DFT results

| formula | symmetry | case | functional | remark | result |
|---|---|---|---|---|---|
| gas-phase reaction MoO(NH2)2⁻ → Mo(NH2)2 + O⁻ | - | - | ωB97M-V//ωB97X-D3(BJ) | not checked against measurements | dissociation energy at 0 K 5.97 eV |
| free pair of neutral germanium and thallium atoms | - | lowest-energy state found, separate α and β spatial orbitals | scalar-relativistic r2SCAN | spin-contaminated, so the true ground state's may differ | net number of unpaired spins (0.35 Å apart) 1 |
| the gas-phase reaction [Rh(CO)4]2 → 2 Rh(CO)4 | - | - | ωB97M(2)//PBE0-D3(BJ) | not checked against measurements; far from the other functionals; the dimer is a loose pair | dissociation enthalpy at 298 K 197.5 kJ/mol |
| 4H-silicon carbide | - | ruthenium interstitial (Ru_i), in the lowest-energy configuration along its migration path | r²SCAN | a rival form or path lies close; not checked against measurements | lowest principal value of the elastic dipole (positive if it expands the crystal) (charge +2, Fermi level at the valence band top) 6.7 eV; middle principal value of the elastic dipole (positive if it expands the crystal) (charge +2, Fermi level at the valence band top) 22.0 eV; highest principal value of the elastic dipole (positive if it expands the crystal) (charge +2, Fermi level at the valence band top) 22.0 eV |
| hydrogenated amorphous silicon carbonitride (SiCN:H) with 39% H (modelled as Si36N22C28H54) | - | reaction Si-N + HBr → Si-Br + H-N of one molecule with one Si-N bond, at one 1.77 Å bond picked as typical, with the attacked Si bonded to 1 N and 3 C, and the leaving N to 3 Si at angles of 113° and 119° to the bond, at the transition state | r2SCAN+rVV10 | the glass is a bond-switching model; the highest of 2 saddles | Bader charge of the attacked Si 2.52 e; Bader charge of the leaving N -1.98 e; Bader charge of the molecule's Br -0.62 e; Bader charge of the transferred H 0.45 e |
| CO* → C* + O* on C-precovered Mo(110) (8.9 C atoms/nm²) | - | periodic surface cell of 1.12 square nanometres | harmonic transition-state theory on r2SCAN+rVV10//rev-vdW-DF2 | the same calculation in rev-vdW-DF2 missed its lab check on clean surfaces' barriers; the surface itself rearranges; the layer rearranges into a higher form than its reference, and a lower one may exist; the layer has a lower arrangement that the search missed; may include a further rebuilding of the surface | log10 of the forward rate constant in s⁻¹ (200 °C) 4.6; log10 of the forward rate constant in s⁻¹ (300 °C) 6.0; log10 of the forward rate constant in s⁻¹ (400 °C) 7.1; log10 of the backward rate constant in s⁻¹ (300 °C, per site at unit coverages) -9.4 |
| silicon-I | - | arsenic substitutional paired with a selenium substitutional (As_Si–Se_Si), M_tot = 0 μ_B at q = +1, M_tot = 1 μ_B at q = 0 | DD-r2SCAN | such barriers missed their lab check, and real ones can be far lower | Marcus capture barrier (electron capture at charge +1) 0.23 eV |
| tantalum monocarbide | Fm-3m | bound O–vacancy pair, with the vacancy on the C site, | r2SCAN+rVV10 on rescaled r2SCAN geometries | not checked against measurements | log10 of the vacancies per host atom needed to trap half of the O (100 °C) -69.1; log10 of the vacancies per host atom needed to trap half of the O (400 °C) -38.4; log10 of the vacancies per host atom needed to trap half of the O (800 °C) -24.3 |
| the reaction CH3CO* → CH3C* + O* on W(110) | - | - | optB88-vdW//rev-vdW-DF2 | the same calculation in rev-vdW-DF2 missed its lab check | activation barrier from the adsorbed reactant 0.13 eV |
| regular silicon-oxygen bond near the interface of amorphous SiO2 on amorphous InGaZnO4 | - | 0.1 Å into the amorphous InGaZnO4 from interface 2, total charge 0, reaction: Si-O + HF → Si-F + H-O | r2SCAN+rVV10 | one path at one site in one model; may include a change elsewhere in the stack; not checked against measurements | forward barrier 1.46 eV; reverse barrier 1.22 eV; reaction energy (final less initial state) 0.24 eV |
| gaseous ZnEt2(AsH3) | - | name: (arsine)diethylzinc | r2SCAN-D4//ωB97X-D3(BJ) | not checked against measurements; the ion is at best metastable | adiabatic electron affinity -0.02 eV; anion vertical detachment energy 1.19 eV |
| the reaction NbCp(CO)4* + H* → Nb(CO)4* + CpH* on Si-terminated NbSi2(10-12) | - | - | optB88-vdW//rev-vdW-DF2 | this method puts whole depositions too far uphill; the surface itself rearranges | reaction energy (each species adsorbed separately) -0.61 eV |